* reaction W(CH3C(CH2)(CH3)N)((CH3)3CN)(N(CH3)2)2* → W((CH3)3CN)(N(CH3)2)2* + CH3C(CH2)(CH3)N* on W(110): optB88-vdW//rev-vdW-DF2 (remark: the same calculation in rev-vdW-DF2 missed its lab check; the barrier may be far too high, as the top wasn't joined to the reactant; no saddle, as the path falls straight to the products) Ea along the proposed path (from the adsorbed reactant) 0.81 eV
* the reaction CH3CH(CH2)O* → CH3CHCH2* + O* on Si/Ti-terminated Ti5Si3(0001): optB88-vdW//rev-vdW-DF2 (remark: the same calculation in rev-vdW-DF2 missed its lab check; the program warned about an electronic state; no saddle, as the path falls straight to the products; the top lies below the separated reactants or products) Ea along the proposed path (from the adsorbed reactant) -0.04 eV
* reaction Co(cyclo[C(CHCH3)CHCHCHCH])(EtCp)* → Co(EtCp)* + cyclo[C(CHCH3)CHCHCHCH]* on Al/Co-terminated CoAl(110): optB88-vdW//rev-vdW-DF2 (remark: the same calculation in rev-vdW-DF2 missed its lab check; no saddle, as the path falls straight to the products) Ea along the proposed path (from the adsorbed reactant) 0.08 eV
* the reaction Ti(CH3)2* → Ti(CH3)* + CH3* on Si/Ti-terminated C54-TiSi2(131) (axes a < b < c): rev-vdW-DF2 (remark: this method missed its lab check; the surface itself rearranges; no saddle was found on the path) Ea along the proposed path (from the adsorbed reactant) 1.20 eV
* reaction Ru(dmbd)(CO)3* → Ru(dmbd)(CO)2* + CO* on Ru(10-15) precovered with 5.9 NH per nm², 1.69 nm² cell, dmbd: 2,3-dimethylbutadiene: r2SCAN+rVV10//rev-vdW-DF2 (remark: the same calculation in rev-vdW-DF2 missed its lab check on clean surfaces' barriers; the layer rearranges into a higher form than its reference, and a lower one may exist; an adsorbed state may be short-lived; the barrier may be far too high, as the path may not begin at the reactant's lowest pose; the search may have missed a lower arrangement of the layer; the barrier may be far too high, as the top wasn't joined to the reactant; no saddle, as the path falls straight to the products) Ea along the proposed path (from the adsorbed reactant) 0.59 eV
* dissociation of adsorbed IrH(PF₃)₄ into adsorbed Ir(PF₃)₄ and H on the Al/Ir-terminated IrAl(110) surface: RPBE//rev-vdW-DF2 (remark: the barrier may be far too high, as the top wasn't joined to the reactant; no saddle, as the path falls straight to the products; further bonds break past the saddle; the reactant is unbound in this method, so this means little) Ea along the proposed path (from the adsorbed reactant) 1.12 eV
* the reaction N2O* → NO* + N* on Mo(110) precovered with 4.5 N(CH3)2 per nm², 1.12 nm² cell: RPBE//rev-vdW-DF2 (remark: an adsorbed state may be short-lived; it may split as it lands; the layer rearranges into a higher form than its reference, and a lower one may exist; no saddle, as the path falls straight to the products) Ea along the proposed path (from the adsorbed reactant) 0.04 eV
* the reaction Al(CH3)F* → AlF* + CH3* on Al/Ru-terminated RuAl(110): rev-vdW-DF2 (remark: this method missed its lab check; no saddle, as the path falls straight to the products) Ea along the proposed path (from the adsorbed reactant) 0.00 eV